At the r²SCAN+rVV10 level, Pb$_3$S (space group #129) shows a magnetic moment of 0.0 μB/atom. At the r²SCAN+U level, SrZnNiO3 (space group Pmmm) shows a magnetic moment of 0.0 μB/atom. According to r2SCAN, Au$_2$Ga$_2$O$_4$Si (space group #148) has a magnetic moment of 0.0 μB/atom. At the r2SCAN level, SiY$_4$Zr (space group #2) shows a magnetic moment of 0.0 μB/atom.